DFT results

[PBEsol] InSbNAs in R3m: volume = 21.9 Å³ per atom
[HSE06] HfTiO4 in I-4m2: calculated smallest direct gap = 4.066 eV